DFT results

The etch step (*N)2(*NH)SiF + H2O(g) → (*N)(*NH)SiF(OH) + *NH (H2O breaking the Si-N back bond (to *N)) on β-Si3N4(0001) with 6.0 OH and 6.0 NH per nm² (1.50 nm² cell) was studied in rev-vdW-DF2//r2SCAN+rVV10 (remark: not checked against measurements; the surface is metastable, as it has a lower form), where its adsorption energy E_ads before reaction (negative = exothermic) equals -0.52 eV, its reaction energy ΔEr (product relative to isolated reactants) equals 0.53 eV and its energy change on forming the product from the separated reactants at the most favourable site identified equals 0.11 eV.
Within LDA, a (100) superlattice of rutile TiO2 and SiO2 (2 and 2 cation planes in turn, stress-free, space group Pmn21, the ideal rutile cell's axes) (remark: the same calculation in r2SCAN+rVV10 missed its lab check; undoped rutile TiO2 comes out much too soft) is found to have an ω_soft (E ∥ a) of 302 cm^-1, a soft-mode frequency ωs in the b direction of 274 cm^-1, a soft-mode wavenumber along c of 150 cm^-1, a soft-mode fraction of the ionic dielectric constant along a of 0.52, a relative weight of the soft mode in the phonon part of the permittivity (E ∥ b) of 0.48 and a relative weight of the soft mode in the phonon part of the permittivity (E ∥ c) of 0.63.
the •Si≡Si3 defect near the Si₂N₂O/Si(001) interface (1.0 Å into the Si from interface 2, total charge 0, reaction: Si-H + H′2 → Si-H′ + HH′) was studied in r2SCAN+rVV10 (remark: one path at one site in one model; the same calculation in HSE06 missed its lab check), where its forward barrier height equals 1.85 eV, its reverse barrier equals 1.85 eV and its reaction energy ΔEr (EFS − EIS) equals 0.00 eV.
Interstitial O in TiAl (P4/mmm) (most stable site, O next to 1 Al and 4 Ti, O taken from H2O with release of H2) was studied in r2SCAN+rVV10 on rescaled r2SCAN geometries (remark: not checked against measurements; run without spin, though r2SCAN would give the crystal moments), where its heat of solution without zero-point correction equals -1.29 eV and its dissolution energy with r2SCAN zero-point correction equals -1.51 eV.
Within ωB97X-D3(BJ), the transition state of the gas-phase protolysis MoOCl4 + H2O2 → MoO(OOH)Cl3 + HCl (singlet path) is found to have a H-Cl distance (forming bond) of 1.50 Å and a Mayer's bond order for the nascent hydrogen-chlorine bond of 0.58.
Within r2SCAN on r2SCAN+rVV10 geometries, a C atom (bonded to 3 H and C; one of 4 alike) of gaseous tetrakis(ethylmethylamido)hafnium (Hf(NEtMe)4) (isolated molecule) is found to have a ground-state Bader charge of C of 0.07 e, a Bader atomic charge q(C) in the core-hole final state, hole charge counted of -1.09 e and a max–min spread in initial-state C 1s chemical shifts among like atoms of 0.05 eV.
free-standing α-Al₂O₃ in the corundum structure (R3̄c, (0001) slab, thickness = 8 cation layers) (indexed on a 4.8 × 4.8 × 13.0 Å cell, with 1 × (3 O replaced by 2 N) on each face per 20 Å² cell) was studied in r2SCAN+rVV10 (remark: not checked against measurements; it may have no barrier to the lower form; only metastable; the k-mesh can miss a band edge), where its electron affinity χ referenced to the bulk CBM on the side with the higher vacuum level equals 1.61 eV and its E_vac − E_CBM(bulk) at the face with the lower vacuum level equals 0.40 eV.
SiI₂OH* → SiI₂* + OH* on Si-terminated tetragonal WSi₂(112) was studied in harmonic transition-state theory on optB88-vdW//rev-vdW-DF2 (remark: the same calculation in rev-vdW-DF2 missed its lab check on barriers; no saddle, as the path falls straight to the products), where its log10 of the forward rate coefficient in s⁻¹ at 200 °C equals 12.5, its log10 of the forward rate coefficient in s⁻¹ at 300 °C equals 12.5 and its log10 of the forward rate coefficient in s⁻¹ at 400 °C equals 12.5.